Calculated properties

compound  space group  case  theory  longest distance from Fe to its first shell of neighbours [Å]  strain normal to the (010) plane [%]
CaEuFe4Si4  Cmmm  -3% biaxial strain in the (010) plane  PBEsol  2.261  4.027